monoclinic Pt5Ag3 in C2/m, copper substitutional on silver (Cu(Ag)) (site 1 of 2), substituted fraction x = 1/9 | r²SCAN | lattice constant a: 12.23 Å | lattice constant b: 2.771 Å | lattice constant c: 9.345 Å | mean distance from the doped site to its 12 nearest neighbours: 2.787 Å | change in volume per atom: -1.309 %
hexagonal Sc10Sb3Te3 in P-62m, iodine substitutional on tellurium (I(Te)), substituted fraction x = 1/6 | GGA-PBEsol | density of states within about 0.4 eV of the Fermi level: 0.799 states/eV per atom
ε-dititanium nitride in P42/mnm, hafnium substitutional on titanium (Hf(Ti)), 12.5% Hf substitution | r²SCAN | density of states within about 0.4 eV of the Fermi level: 0.461 states/eV per atom
tetragonal La2Ta2O5Se2 in I4/mmm, (101)-oriented surface, 12.0 Å thick film | HSE | density of states within about 0.2 eV of the Fermi level: 0.293 states/eV per atom
Hf4TaC3N2 in Cm | r²SCAN | lattice constant a: 10.71 Å | lattice constant b: 3.225 Å | lattice constant c: 7.906 Å
VNb2TaC4 in P4/mmm | OFR2 (remark: doubtful: the cells may differ in a second way, such as a distortion that only some of them made, so their differences needn't come from the stated change) | density of states within about 0.4 eV of the Fermi level: 0.468 states/eV per atom
trigonal HfV8Mo3 in P3m1, manganese substitutional on vanadium (Mn(V)) (site 4 of 4), substituted fraction x = 1/24 | HSE | substitution energy: 1.52 eV
trigonal HfZr3Sb2P2 in P3m1, neutral missing hafnium atom (v(Hf)), 32-atom supercell, referenced to the pure elements | r²SCAN+SOC (remark: doubtful: it includes the strain energy of another functional's geometry) | defect formation energy: 3.29 eV